r2SCAN+rVV10 predicts that K2HI (space group Pnma) has a calculated Eg of 4.02 eV. DFT (r2SCAN) gives the strontium nickel germanide SrNi2Ge (space group P6_3/mmc) a reflectance (λ = 450 nm) of 47 %, a reflectance (λ = 550 nm) of 42 %, a reflectance (λ = 633 nm) of 49 % and a reflectance (λ = 650 nm) of 51 %. DFT (r2SCAN) gives the vanadium ruthenium germanide V5Ru6Ge (space group P2/m) a product of resistivity and electron mean free path along the least favourable axis of 45.8 ×10⁻¹⁶ Ω m². DFT (r2SCAN) predicts that CaAu2F8 (space group P4/mcc) has a 5d orbital population per Au atom (occupied states) of 8.6, a centroid of the occupied Au 5d PDOS (E_VBM = 0) of -2.68 eV, a 2p orbital population per F atom (occupied states) of 5.6 and a centroid of the occupied F 2p PDOS (E_VBM = 0) of -2.83 eV. DFT (r2SCAN) gives double perovskite Sr2EuRuO6 an elastic constant C44 of 63.5 GPa, an elastic constant C55 of 53.6 GPa, an elastic constant C66 of 71.8 GPa, an elastic constant C15 of -6.0 GPa, an elastic constant C25 of 5.1 GPa and an elastic constant C35 of -2.4 GPa. DFT (r2SCAN) predicts that CaBeSi2O6 (space group C2/c) has an average Bader volume of Ca of 12.0 Å³, an average Bader volume of Be of 1.4 Å³, an average Bader volume of Si of 2.8 Å³ and an average Bader volume of O of 16.1 Å³. DFT (r2SCAN) gives intermetallic SrMg3Ni (space group Pm-3m) a Sr 4d projected DOS at the Fermi level (states/eV per Sr atom) of 0.89 and a Ni 3d projected DOS at the Fermi level (states/eV per Ni atom) of 0.46. DFT (r2SCAN) predicts that intermetallic Cu6In (space group R-3) has a shear modulus of 28.1 GPa, a modulus of elasticity in tension of 78.8 GPa, a Poisson's ratio of 0.40, a crystallographic density Dx of 9.08 g/cm^3, a B of 135 GPa and an AU of 32.